{"compound": "hydrogen at the coincidence-lattice interface of iridium (111) with the titanium-terminated (111) face of TiN", "system": "one solute atom per 1.02 nm², matched at 16:13 surface cells, rotated by 13.9°, TiN strained by 0.8% and 0.8%", "method": "PBEsol", "remark": "the same calculation in r2SCAN missed its lab check; an idealized interface, with no sites tried inside the TiN; the conductor would break within itself first", "effect of solute on work of separation, per solute atom, Rice-Wang (positive = cohesion-enhancing, negative = embrittling), TiN-side fracture surface carrying the solute [eV]": -1.48}
{"compound": "H/Si(111) (1 ML, one H on each top Si)", "system": "O atom (in C2H5O2; bonded to H and C) of reacted acetic acid (turned into C2H5O2 (with H from the slab, on Si)), coverage 0.87 per nm²", "method": "HSE06 ΔSCF on r2SCAN+rVV10 geometries", "remark": "other products may be lower", "O 1s core-electron binding energy (CEBE) from the adsorbate-free substrate's vacuum level on a scale anchored to one measured line [eV]": 537.70}
{"compound": "clean Pt(111)", "system": "reaction HfCl4 → HfCl3* + Cl* at a full inhibitor layer of ethanol (bound by EtOH → C2H5O* + ½ H2; 4.2 per nm²), less one molecule per cell,, 1.67 nm² cell", "method": "optB88-vdW//r2SCAN+rVV10", "remark": "not checked against measurements; the inhibitors move aside, over an unknown barrier", "ΔE_rxn (separated reactants → adsorbed products) [eV]": -0.86}
{"compound": "breakup of surface-bound SiCl2F2 into surface-bound SiCl2F and F fragments on (021)-oriented, Si-terminated C49 TiSi2 (crystal axes chosen so that a < c < b)", "method": "r2SCAN+rVV10//rev-vdW-DF2", "remark": "not checked against measurements", "ΔE of reaction with adsorbates at infinite separation [eV]": -0.60}
{"compound": "MoI3(ads) → MoI2(ads) + I(ads) on the Mo(110) surface", "method": "harmonic transition-state theory on rev-vdW-DF2", "remark": "this method missed its lab check on barriers; a bond is so stretched that an adsorbate may be little more than its pieces; the barrier may be too low, as DFT didn't follow the whole path", "log₁₀ of the forward rate constant k_f (s⁻¹) at 200 °C": 11.1, "log₁₀ of the forward rate constant k_f (s⁻¹) at 300 °C": 11.4, "log₁₀ of the forward rate constant k_f (s⁻¹) at 400 °C": 11.5, "log10(k_rev/s⁻¹) at 300 °C, per site at unit coverages": 8.2}
{"compound": "O3/β-Mo2N(001) adsorption system, bare surface", "system": "coverage 0.69 per nm², reacted: split into 3 × O (on Mo), 2 O-O bonds opened", "method": "rev-vdW-DF2", "remark": "the same calculation in r2SCAN+rVV10 missed its lab check; the surface is metastable, as it has a lower form; other products may be lower", "ΔE_ads, reactive, from the gas phase (exothermic < 0) [eV]": -10.93}
{"compound": "H2Se on clean W(110)", "system": "coverage 0.88 per nm², intact", "method": "r2SCAN+rVV10", "remark": "at best metastable, as a reacted form is lower in r2SCAN+rVV10", "net charge of the adsorbed species by Bader partitioning [e]": -0.14, "work function change upon adsorption [eV]": -0.66}
{"compound": "1L-GeS in the SnS-type phase", "system": "at +2% strain along the zigzag axis with the other axis held, uniform polarization reversal at fixed lattice", "method": "PBEsol", "remark": "not checked against measurements", "switching energy barrier [meV per 4-atom cell]": 78.49}
{"compound": "amorphous Si2N2O surface terminated with 1.7 NH2, 3.4 OH and 3.4 NH groups per nm²", "system": "reaction C3H9OSi* + H* → C3H10OSi at a full inhibitor layer of (dimethylamino)trimethylsilane (bound by SiMe3(NMe2) + H* → SiC3H9* + C2H7N; 2.5 per nm²), 1.18 nm² cell", "method": "transition-state theory on rev-vdW-DF2//r2SCAN+rVV10", "remark": "r2SCAN+rVV10 missed its lab check on layers' densities and losses; an upper limit; from a constrained structure, not a true saddle; its edge-sharing tetrahedra may be unusually reactive; one patch of a glass that a learned potential made; the loss may only thin the layer; the slab has a lower form; with estimated vibrations", "common logarithm of the net per-site reaction rate in s⁻¹ at 150 °C, competition from other reactions ignored": -27.0, "common logarithm of the net per-site reaction rate in s⁻¹ at 250 °C, competition from other reactions ignored": -19.3, "common logarithm of the net per-site reaction rate in s⁻¹ at 350 °C, competition from other reactions ignored": -14.0, "common logarithm of the net per-site reaction rate in s⁻¹ at 450 °C, competition from other reactions ignored": -10.2}
{"compound": "Ta(NtBu)(NEt2)3 adsorbed on TiN(111), with a full layer of NH in the places of the next N", "system": "coverage 0.68 per nm², intact", "method": "vdW-DF2", "remark": "not checked against measurements; an idealized termination", "adsorption energy, defined as E(adsorbate/surface) − E(surface) − E(free adsorbate) [eV]": -0.97}
{"compound": "gas-phase reaction Al(CH3CH(CH2)CH3)3 → AlH(CH3CH(CH2)CH3)2 + CH3C(CH2)CH3", "method": "ωB97M-V//PBE0-D3(BJ)", "remark": "this method missed its lab check on main-group barriers; the saddle lies below the separated products", "activation enthalpy of an individual reaction step at 298 K [kJ mol⁻¹]": 106.8}
{"compound": "NiSi (nickel monosilicide)", "space_group": "Pnma", "system": "(111) slab, outer planes as cut: Ni/Ni/Si/Ni at depths of 0.0/0.3/1.0/1.2 Å, axes: 5.2 × 3.4 × 5.6 Å", "method": "optB88-vdW//rev-vdW-DF2", "remark": "not checked against measurements", "surface formation energy (at mid-range chemical potentials) [J m-2]": 1.98}
{"compound": "thermal ALD growth of IrAl (IrCl(CO)3 → Al(N(CH3)2)3 → H2) on IrAl(110) with mixed Al/Ir termination", "system": "doses: 10 Pa for 2 s then 100 Pa for 10 s then 100 Pa for 10 s, with 5 s purges", "method": "a mean-field microkinetic model on optB88-vdW//rev-vdW-DF2 (worse than guessing on published processes)", "remark": "this model missed its lab check; growth from the precursor alone may be false; the model has no sink for the precursor's carbon, so any that stays limits growth; saturation is unsure, as dense layers rebuild the surface; self-limited growth, off the film's composition, with solid C favoured; not yet steady", "net Al gain per ALD cycle at a substrate temperature of 100 °C [atoms/nm²]": 0.00, "net Ir gain per ALD cycle at a substrate temperature of 100 °C [atoms/nm²]": 0.17}
{"compound": "Si3Ge (P-4m2) doped with bismuth to 2.5×10²⁰ cm⁻³ (2.08% of the germanium sites)", "system": "ordered alloy, periodic array of neutral dopants, at the undoped r2SCAN lattice, no spin-orbit coupling", "method": "r2SCAN", "remark": "not checked against measurements", "calculated E_C − E_V of the undoped host [eV]": 0.553}
{"compound": "two-atom system of uncharged H and Cu in free space", "system": "lowest electronic state found, spin-unrestricted", "method": "scalar-relativistic r2SCAN", "net unpaired electron count at an internuclear distance of 1.2 Å": 0.00}
{"compound": "La2O3", "space_group": "P-3m1", "system": "A-type structure, in shear on (0001) along [-12-10], other stresses relaxed", "method": "r2SCAN", "remark": "the structure may change to another form before the highest stress; the indices depend on the axes' setting, which may be turned 180° about c from the usual one", "relative change in shear-plane spacing at 45.5% shear strain [%]": 11.5, "relative change in shear-plane spacing at 49% shear strain [%]": 12.1}
{"compound": "HCHO on Si-terminated Mo5Si3(110)", "method": "rev-vdW-DF2", "ΔZPE_ads [eV]": 0.12, "net charge of the adsorbed species by Bader analysis [e]": -1.17, "work function change upon adsorption at one adsorbate per 1.01 nm² [eV]": -0.15, "highest harmonic vibrational frequency of the adsorbate [cm⁻¹]": 2956}
{"compound": "gaseous V(NEtMe)", "system": "name: (ethylmethylamido)vanadium", "method": "ωB97M-V//ωB97X-D3(BJ)", "energy change of the cation on relaxation from the neutral geometry (with rearrangement) [eV]": -0.28, "E(anion, optimized) − E(anion, neutral geometry) [eV]": -0.08}
{"compound": "wurtzite Al0.67Sc0.33N with In on 12.5% of the cation sites", "system": "stress-free, one quasi-random Al26Sc16In6N48 cell, single domain", "method": "r2SCAN+rVV10", "remark": "not checked against measurements", "stiffness tensor element c11 [GPa]": 290, "stiffness tensor element c12 [GPa]": 146, "stiffness tensor element c13 [GPa]": 129, "stiffness tensor element c33 [GPa]": 208, "stiffness tensor element c44 [GPa]": 92}
{"compound": "ZrO2 (polar orthorhombic Pca2₁) doped with Gd on 6.25% of the cation sublattice and charge-balanced by vacancies on 1.56% of O sites", "system": "(111) film at +2% biaxial strain, one quasi-random Zr30Gd2O63 cell, single domain, axis 1 the long one and 3 along the polarization as counted from fluorite", "method": "LDA", "remark": "not checked against measurements", "stiffness tensor element c11 [GPa]": 301, "stiffness tensor element c22 [GPa]": 381, "stiffness tensor element c33 [GPa]": 377, "stiffness tensor element c23 [GPa]": 128, "stiffness tensor element c13 [GPa]": 95, "stiffness tensor element c12 [GPa]": 128}
{"compound": "4H-SiC", "space_group": "P63mc", "system": "P on C's site next to interstitial F, in its lowest form at each charge", "method": "r2SCAN", "remark": "not checked against measurements", "defect relaxation volume for q = 0 [Å³]": 20.1, "strain derivative of the formation energy in charge state 0 under tensile biaxial strain in the (001) plane [meV/%]": -507, "strain derivative of the defect formation energy for uniaxial stress along [100] (tensile strain positive), charge state 0, minimum over defect orientations [meV/%]": -208, "dE_f/dε for uniaxial stress ∥ [100] (ε > 0 in tension, q = 0, max. over orientations) [meV/%]": -192}
{"compound": "gaseous PbEt3", "method": "PBE0-D3(BJ)", "permanent dipole moment [D]": 0.28, "E(HOMO) [eV]": -5.17, "calculated HOMO-LUMO energy gap [eV]": 2.45, "ZPE [kJ mol⁻¹]": 505.7, "S° at T = 298 K [J/(mol K)]": 469, "harmonic frequency of the strongest IR band [cm⁻¹]": 3021}
{"compound": "amorphous In-Ga-Zn-O (In:Ga:Zn = 1:3:6)", "system": "Zn atom (with a share of the trapped electrons; neighbours O at 1.92, 2.17 and 2.19 Å; nearest metal Ga at 2.45 Å; 1.56 Å from the defect) at an O vacancy (charge 0; the missing O was bonded to 1 Ga and 2 Zn; nearest metals Zn at 1.6 Å, Ga at 1.6 Å, Zn at 2.2 Å, Zn at 2.6 Å and Ga at 3.3 Å)", "method": "r2SCAN", "remark": "such values missed their lab check; a learned potential made the glass", "C_Q(⁶⁷Zn) [MHz]": -27.5, "EFG asymmetry parameter η": 0.84}
{"compound": "CaPd2Si2", "space_group": "I4/mmm", "system": "r2SCAN structure", "method": "r2SCAN", "ρλ along the a axis at constant λ [×10⁻¹⁶ Ω m²]": 10.9, "ρ₀λ product along c (constant mean free path approximation) [×10⁻¹⁶ Ω m²]": 11.6, "resistivity scaling figure of merit ρλ (constant-λ approximation, from orientation-averaged σ) [×10⁻¹⁶ Ω m²]": 11.1}